Calculated properties

r²SCAN+rVV10 gives one He atom in low-density amorphous SiO2 (lowest-energy interstitial site of one cell, centre 3.11 Å from the nearest pristine host atom, shortest contact with the host He···O 3.12 Å) (remark: not checked against measurements; the glass is a bond-switching model) a ΔE_sol (free gas → dissolved state, negative if exothermic) of -0.04 eV and a ZPE correction to E_sol of 0.01 eV.
scalar-relativistic CCSD(T) predicts that an isolated pair of neutral Sr and Tl atoms (lowest electronic state found, classical scattering by the repulsive part of the potential, by centre-of-mass energy) (remark: not checked against measurements) has a σ_m at 100 eV of 5.67 Å², a σ_m at 300 eV of 3.55 Å², a σ_m at 1000 eV of 2.02 Å² and a σ_m at 3000 eV of 1.11 Å².